We ran rev-vdW-DF2 on a substitutional Ge atom in the top layer of Ru(0001) and found that its Ge height above the topmost atoms of the clean surface is 0.14 Å, its off-site displacement of Ge is 0.14 Å, its d_min(Ge–Ru) is 2.72 Å, its partial charge on Ge from Bader analysis is 0.05 e and its largest shift in a host atom's position is 0.06 Å.